Compound & System & Method & Remark & Result \\
\hline
carbon-depositing step CC(CF$_3$)O* → CF$_3$CO* + C* on the (100) face of rhodium & - & RPBE//rev-vdW-DF2 & not checked against measurements & reaction energy relative to isolated adsorbed species, without coadsorbate interactions -0.96 eV \\
otherwise hydrogen-covered germanium (001)-(2×1) surface & reaction PH2* + H* → PH* + H2(g) (elimination from an adsorbed fragment; the group's H leaves with the other site's H) at neighbouring atoms of two dimers in one row (Ge-PH2 and Ge-H), in-plane supercell area 2.56 nm² & HSE06-D3(BJ)//r2SCAN+rVV10 & not checked against measurements & reaction energy to the separated products at the best site found 1.44 eV \\